{"compound": "InAlO3", "space_group": "Pm-3m", "method": "MACE-MPA-0 (machine-learned potential)", "shear modulus (Hill average) [GPa]": 76.19, "Young's modulus (Hill average) [GPa]": 194.7, "elastic constant C11 [GPa]": 238.7, "elastic constant C12 [GPa]": 99.77, "elastic constant C44 [GPa]": 81.04, "Poisson's ratio (Hill average)": 0.278}
{"compound": "BaCaW2O8", "space_group": "I-4", "system": "under 15 GPa pressure", "method": "r²SCAN", "change in volume [%]": -14.02}
{"compound": "Au3CuSn4", "space_group": "P2/m", "method": "GGA-PBEsol", "energy of formation [eV/atom]": -0.17}
{"compound": "BiSbSe3", "system": "sheet", "method": "PET-OMat-S+D3(BJ) (machine-learned potential)", "lowest optical phonon at the zone centre (negative if imaginary) [cm⁻¹]": 46.34}
{"compound": "Ba2TiSnO6", "space_group": "P4mm", "system": "+2% biaxial strain in the (001) plane", "method": "GGA-PBE", "volume [Å³/atom]": 14.4}
{"compound": "PbSi2", "space_group": "C2/m", "system": "biaxially strained by +0.8% in the (001) plane", "method": "GGA-PBE", "volume [Å³/atom]": 26.8}
{"compound": "KYZr2O6", "space_group": "P4/mmm", "method": "MACE-MPA-0 (machine-learned potential)", "volume [Å³/atom]": 14.2}
{"compound": "sulphur", "space_group": "P3_221", "system": "biaxially strained by -0.75% in the (0001) plane", "method": "rev-vdW-DF2", "mean electron mass [m_e]": 0.56}
{"compound": "Ba2TiRuO6", "space_group": "P4/mmm", "method": "SevenNet-0 (machine-learned potential)", "lowest optical phonon at the zone centre (negative if imaginary) [cm⁻¹]": -174.6}
{"compound": "Na2MgSe2", "space_group": "Ibam", "system": "uniaxial strain ε = +2.4% along [001]", "method": "GGA-PBEsol", "lattice constant a [Å]": 7.003, "lattice constant b [Å]": 11.25, "lattice constant c [Å]": 6.452, "density [g/cm³]": 2.982, "mean distance to the nearest neighbour [Å]": 2.684, "shortest distance from Se to its first shell of neighbours [Å]": 2.573}
{"compound": "YScInN3", "space_group": "I4mm", "method": "LDA", "hole mass (harmonic mean over directions) [m_e]": 0.369}
{"compound": "Mg3Zn2O5", "space_group": "R-3m", "system": "+2.25% shear strain between [1-100] and [11-20]", "method": "SevenNet-l3i5+D3(BJ) (machine-learned potential)", "energy relative to the unstrained cell [meV/atom]": 1.410, "shear stress [GPa]": 2.099}